{"formula": "Ti2GaAl4Ge(100) surface", "sg": "C2/m", "xc": "PBEsol", "surface energy per unit area [J/m2]": 1.71}
{"formula": "Sr3GeSi2O9", "sg": "C2/c", "xc": "r²SCAN+rVV10", "volume per atom [Å³ per atom]": 15.1}